Task: estimate the RPBE on r2SCAN geometries result for a Ca substitutional on Ni (Ca(Ni)) in Ni2Si (dinickel silicide) (Pnma, No. 62) (energetically preferred site among the inequivalent ones) (remark: not checked against measurements).
Answer: defect formation energy of dissolved Ca, chemical potentials fixed by bulk Ca and bulk Ni 2.49 eV

Q: What does PBEsol on rescaled r2SCAN geometries give for F trapped at a vacancy of Zr in ZrC (Fm-3m) (F next to 5 Zr and 2 C, host C displaced off the lattice sites, including the vacancy's formation, F taken from HF with release of H2, removed Zr referred to the pure element) (remark: not checked against measurements)?
A: The dissolution energy neglecting zero-point vibrations is 5.62 eV and the dissolution energy with r2SCAN zero-point correction is 5.56 eV.

Task: estimate the optB86b-vdW on r2SCAN geometries result for a Pt substitutional on Zr (Pt(Zr)) in ZrSi2 (zirconium disilicide) (Cmcm, No. 63) (element-rich limits at μ_i = μ_i(pure element) or where a vacancy formation energy reaches zero, other compounds neglected) (remark: not checked against measurements).
Answer: Pt impurity formation energy in the Zr-rich limit, referenced to bulk Pt 2.52 eV and Pt impurity formation energy in the Si-rich limit, referenced to bulk Pt 0.51 eV

Task: estimate the DFT (r2SCAN) result for one C atom captured by the Si monovacancy in RhSi (rhodium silicide) (Pnma, No. 62) (C coordinated by 5 Rh, vacancy formation energy included, referenced to diamond and elemental Si) (remark: not checked against measurements).
Answer: dissolution energy neglecting zero-point vibrations 4.21 eV

Task: estimate the DFT (r2SCAN) result for one S atom captured by the Al monovacancy in Al3Ni2 (P-3m1, No. 164) (lowest-energy V_Al site, S coordination: 5 Ni + 6 Al, incl. E_f(V_Al), μ_S from H2S with H2 released, μ_Al from pure Al) (remark: not checked against measurements).
Answer: dissolution energy neglecting zero-point vibrations 1.80 eV and dissolution energy including zero-point vibrational energy 1.69 eV

Q: What does PBE0-D3(BJ) on r2SCAN+rVV10 geometries give for one He atom in non-crystalline MgSiO3 (most favorable site in one cell, center to nearest glass atom 2.76 Å before insertion, shortest contact after insertion 2.77 Å for He–O) (remark: not checked against measurements; a learned potential made the glass)?
A: The incorporation energy relative to the isolated gas species (negative if bound) is -0.04 eV.

Q: What does RPBE on r2SCAN geometries give for the Cr interstitial (Cr(i)) in WC (tungsten carbide) (P-6m2, No. 187) (remark: not checked against measurements)?
A: The heat of solution of Cr from bulk chromium is 7.53 eV.

Task: estimate the RPBE on r2SCAN geometries result for a Mo substitutional on Nb (Mo(Nb)) in N3Nb4 (I4/mmm, No. 139) (lowest-energy inequivalent site, rich limits bounded by the elemental phases or spontaneous vacancy formation, competing compounds not considered) (remark: not checked against measurements).
Answer: Mo impurity formation energy in the Nb-rich limit, referenced to bulk Mo 0.97 eV and Mo impurity formation energy in the N-rich limit, referenced to bulk Mo -0.40 eV

Q: What does RPBE on r2SCAN geometries give for W on Si's site in RuSi (Pm-3m) (rich limits set by the pure elements or spontaneous vacancies, ignoring other compounds) (remark: not checked against measurements; may not be converged with the cell's size)?
A: The W impurity formation energy in the Ru-rich limit, referenced to bulk W is 2.26 eV and the W impurity formation energy in the Si-rich limit, referenced to bulk W is 2.73 eV.

Q: What does DFT (r2SCAN) give for the O interstitial (O(i)) in Ta2C (tantalum hemicarbide) (P-3m1, No. 164) (ground-state configuration, O adjacent to 4 Ta, O2 gas as the O reservoir) (remark: not checked against measurements)?
A: The dissolution energy neglecting zero-point vibrations is -2.29 eV and the dissolution energy including zero-point vibrational energy is -2.21 eV.

Q: What does DFT (r2SCAN) give for a Fe substitutional on Si (Fe(Si)) in Pd2Si (palladium silicide) (P-62m, No. 189) (energetically preferred site among the inequivalent ones) (remark: not checked against measurements)?
A: The defect formation energy of dissolved Fe, chemical potentials fixed by bulk Fe and bulk Si is 1.90 eV.

Q: What does HSE06 on r2SCAN geometries give for an extra Ru atom in amorphous GeO2 (charge +3, Fermi level at mid-gap, mean over cells' lowest sites) (remark: not checked against measurements; a learned potential made the glass)?
A: The solution energy with a gas-phase Ru atom as reference is -2.43 eV.

Q: What does optB86b-vdW on r2SCAN geometries give for a Sc substitutional on Si (Sc(Si)) in NbSi2 (niobium disilicide) (P6222, No. 180) (element-rich limits at μ_i = μ_i(pure element) or where a vacancy formation energy reaches zero, other compounds neglected) (remark: not checked against measurements)?
A: The Sc impurity formation energy in the Nb-rich limit, referenced to bulk Sc is 0.36 eV and the Sc impurity formation energy in the Si-rich limit, referenced to bulk Sc is 1.16 eV.

Task: estimate the RPBE on r2SCAN geometries result for a Bi substitutional on Au (Bi(Au)) in AuAl2 (purple plague) (Fm-3m, No. 225) (element-rich limits at μ_i = μ_i(pure element) or where a vacancy formation energy reaches zero, other compounds neglected) (remark: not checked against measurements).
Answer: Bi impurity formation energy in the Au-rich limit, referenced to bulk Bi 2.86 eV and Bi impurity formation energy in the Al-rich limit, referenced to bulk Bi 1.61 eV

Task: estimate the DFT (r2SCAN) result for an extra Ag atom in amorphous InGaZnO4 (charge +2, Fermi level at mid-gap, mean over cells' lowest sites) (remark: not checked against measurements; a learned potential made the glass).
Answer: insertion energy relative to bulk Ag 0.55 eV and solution energy with a gas-phase Ag atom as reference -2.32 eV

Q: What does PBEsol on r2SCAN geometries give for a Sb substitutional on Nb (Sb(Nb)) in NbB2 (niobium diboride) (P6/mmm, No. 191) (remark: not checked against measurements)?
A: The defect formation energy of dissolved Sb, chemical potentials fixed by bulk Sb and bulk Nb is 7.39 eV.

Q: What does DFT (r2SCAN) give for Ca on Ti's site in TiC (Fm-3m) (remark: not checked against measurements)?
A: The defect formation energy of dissolved Ca, chemical potentials fixed by bulk Ca and bulk Ti is 5.69 eV.

Task: estimate the DFT (r2SCAN) result for an excess Mn atom in non-crystalline InGaZnO4 (charge state +3, E_F at midgap, averaged over the lowest-energy site of each cell) (remark: not checked against measurements; a learned potential made the glass).
Answer: insertion energy relative to bulk Mn -3.96 eV and solution energy with a gas-phase Mn atom as reference -7.18 eV

Q: What does optB86b-vdW on r2SCAN geometries give for a Nb substitutional on Si (Nb(Si)) in MoSi2 (molybdenum disilicide) (I4/mmm, No. 139) (remark: not checked against measurements; may not be converged with the cell's size)?
A: The defect formation energy of dissolved Nb, chemical potentials fixed by bulk Nb and bulk Si is 2.38 eV.

Q: What does PBEsol on r2SCAN geometries give for a Ti substitutional on Nb (Ti(Nb)) in Nb2N (diniobium nitride) (P-31m, No. 162) (remark: not checked against measurements)?
A: The defect formation energy of dissolved Ti, chemical potentials fixed by bulk Ti and bulk Nb is -0.73 eV.

Task: estimate the DFT (r2SCAN) result for a Nb substitutional on Si (Nb(Si)) in NiSi (nickel monosilicide) (Pnma, No. 62) (element-rich limits at μ_i = μ_i(pure element) or where a vacancy formation energy reaches zero, other compounds neglected) (remark: not checked against measurements).
Answer: Nb impurity formation energy in the Ni-rich limit, referenced to bulk Nb 0.90 eV and Nb impurity formation energy in the Si-rich limit, referenced to bulk Nb 1.84 eV

Q: What does RPBE on rescaled r2SCAN geometries give for interstitial P in NbAl3 (I4/mmm) (most stable site, P next to 5 Al and 3 Nb, host Al displaced off the lattice sites, P taken from P2 gas) (remark: not checked against measurements)?
A: The dissolution energy neglecting zero-point vibrations is 3.21 eV and the dissolution energy with r2SCAN zero-point correction is 3.26 eV.

Task: estimate the RPBE on r2SCAN geometries result for the Pt interstitial (Pt(i)) in TaN (tantalum nitride) (P-62m, No. 189) (remark: not checked against measurements; may not be converged with the cell's size; it pushes an atom of N off its site).
Answer: heat of solution of Pt from bulk platinum 7.26 eV

Q: What does RPBE on rescaled r2SCAN geometries give for one H atom captured by the Hf monovacancy in HfB2 (hafnium diboride) (P6/mmm, No. 191) (H neighboring 1 B, incl. Hf vacancy formation, μ_H from H2(g), μ_Hf from pure Hf) (remark: not checked against measurements)?
A: The dissolution energy neglecting zero-point vibrations is 4.94 eV and the dissolution energy with r2SCAN zero-point correction is 5.04 eV.

Task: estimate the r2SCAN+rVV10 on r2SCAN geometries result for an excess Ti atom in non-crystalline La2O3 (charge state +4, E_F at midgap, averaged over the lowest-energy site of each cell) (remark: not checked against measurements; a learned potential made the glass; the glass settled further in some cells).
Answer: insertion energy relative to bulk Ti -5.83 eV and solution energy with a gas-phase Ti atom as reference -10.70 eV

Q: What does optB86b-vdW on r2SCAN geometries give for a Ge substitutional on Mo (Ge(Mo)) in AlMo3 (Pm-3n, No. 223) (element-rich limits at μ_i = μ_i(pure element) or where a vacancy formation energy reaches zero, other compounds neglected) (remark: not checked against measurements)?
A: The Ge impurity formation energy in the Mo-rich limit, referenced to bulk Ge is 1.57 eV and the Ge impurity formation energy in the Al-rich limit, referenced to bulk Ge is 1.26 eV.

Task: estimate the DFT (r2SCAN) result for Pt on B's site in ZrB2 (P6/mmm) (remark: not checked against measurements; may not be converged with the cell's size).
Answer: defect formation energy of dissolved Pt, chemical potentials fixed by bulk Pt and bulk B 3.49 eV

Task: estimate the PBEsol on rescaled r2SCAN geometries result for the Cl interstitial (Cl(i)) in W2C (ditungsten carbide) (P-31m, No. 162) (Cl absorbed from Cl2 gas into its preferred site, coordinated to 8 C and 6 W) (remark: not checked against measurements).
Answer: dissolution energy neglecting zero-point vibrations 5.21 eV and dissolution energy with r2SCAN zero-point correction 5.25 eV

Q: What does PBEsol on r2SCAN geometries give for Os on C's site in HfC (Fm-3m) (remark: not checked against measurements)?
A: The solution energy of Os relative to bulk Os and diamond is 7.97 eV.

Task: estimate the PBEsol on r2SCAN geometries result for an excess Mg atom in non-crystalline La2Si2O7 (total cell charge 0, mean over cells of the lowest-energy site) (remark: not checked against measurements; a learned potential made the glass; charge or spin leaves the guest in some cells; the glass settled further in some cells).
Answer: insertion energy relative to bulk Mg -0.58 eV and solution energy with a gas-phase Mg atom as reference -2.30 eV

Task: estimate the HSE06 on r2SCAN geometries result for an excess Ir atom in non-crystalline Hf2Si2O5N2 (total cell charge 0, mean over cells of the lowest-energy site) (remark: not checked against measurements; a learned potential made the glass).
Answer: solution energy with a gas-phase Ir atom as reference -3.75 eV

Q: What does PBEsol on r2SCAN geometries give for an excess Mo atom in non-crystalline Ru50Ti50 (largest interstitial voids as initial sites, relaxed, arithmetic mean over sites) (remark: not checked against measurements; a learned potential made the glass)?
A: The insertion energy relative to bulk Mo is 0.75 eV.